Crystal	Case	Theory	IAO net charge q(Zn) [e]	Intrinsic atomic orbital charge on the dipicolinate ligand [e]	Mean IAO charge of the aqua ligands [e]	Intrinsic atomic orbital (IAO) charge of the most positive hydrogen [e]
[Zn(C7H3NO4)(H2O)4] species in an aqueous medium	octahedral, singlet, ligand bound by 1 carboxyl O and 1 ring N; ligand, in any protonation state: dipicolinate	ωB97M-V/SMD//B3LYP-D4 with no outer waters	1.56	-1.68	0.03	0.432